First-principles data

O-precovered Ru(0001) (0.25 ML, hcp sites, 2×2), C atom (in C7H9; bonded to 2 H and 2 C) of the adsorbed product of the step Ru(EtCp)2 → Ru(EtCp)* + EtCp*, coverage 0.99 per nm² by r2SCAN on r2SCAN+rVV10 geometries (remark: the product may have lower forms) → initial-state Bader charge of C (no core hole) 0.03 e, QTAIM charge of C in the presence of the core hole, including the hole's charge -1.08 e, adsorbate Bader electron gain in the core-hole state (overstates charge transfer) 0.65
dried amorphous SiO2, with strained, exposed Si and 1.4 free OH per nm², C atom (in C4H10N; bonded to 3 H and C; one of 2 alike) of reacted SiH2(NEt2)2 (split into C4H12NSi (on O) and C4H10N (on Si)), coverage 0.69 per nm² by r2SCAN on r2SCAN+rVV10 geometries (remark: one small patch, and a learned potential made the glass; the surface is metastable, as it has a lower form; other products may be lower) → initial-state Bader charge of C (no core hole) 0.00 e, QTAIM charge of C in the presence of the core hole, including the hole's charge -1.09 e, adsorbate Bader electron gain in the core-hole state (overstates charge transfer) 0.07
hydroxylated monoclinic HfO₂ (1̄11) facet with 2.3 terminal OH and 2.3 μ-OH groups per nm², C atom (bonded to 3 H and O) of intact adsorbed SiMe3(OMe), coverage 0.76 per nm² by r2SCAN on r2SCAN+rVV10 geometries (remark: at best metastable, as a reacted form is lower) → initial-state Bader charge of C (no core hole) 0.47 e, QTAIM charge of C in the presence of the core hole, including the hole's charge -0.61 e, adsorbate Bader electron gain in the core-hole state (overstates charge transfer) 0.12
a-Al₂O₃ (7.2 OH/nm²), C atom (bonded to 3 H and C; one of 3 alike) of intact adsorbed tBuCOOH, coverage 0.90 per nm² by r2SCAN on r2SCAN+rVV10 geometries (remark: one small patch, and a learned potential made the glass; the surface is metastable, as it has a lower form) → initial-state Bader charge of C (no core hole) 0.02 e, QTAIM charge of C in the presence of the core hole, including the hole's charge -1.10 e, adsorbate Bader electron gain in the core-hole state (overstates charge transfer) 0.07, peak-to-peak variation of the initial-state carbon 1s shift among like atoms 0.36 eV
clean Si(100)-p(2×2) surface with asymmetric dimers, C atom (bonded to 3 H and N; one of 2 alike) of intact adsorbed HNMe2, coverage 0.85 per nm² by r2SCAN on r2SCAN+rVV10 geometries → initial-state Bader charge of C (no core hole) 0.33 e, QTAIM charge of C in the presence of the core hole, including the hole's charge -0.81 e, adsorbate Bader electron gain in the core-hole state (overstates charge transfer) 0.23, peak-to-peak variation of the initial-state carbon 1s shift among like atoms 0.05 eV
Mo(110) slab with a p(2×1) array of O adatoms in threefold-coordinated hollows (½ monolayer), C atom (bonded to 3 H and C; 2.5 Å above the adsorbate-free surface's top heavy atom) of intact adsorbed acetylacetone (enol), coverage 0.89 per nm² by r2SCAN on r2SCAN+rVV10 geometries (remark: at best metastable, as a reacted form is lower) → initial-state Bader charge of C (no core hole) 0.05 e, QTAIM charge of C in the presence of the core hole, including the hole's charge -1.13 e, adsorbate Bader electron gain in the core-hole state (overstates charge transfer) 0.62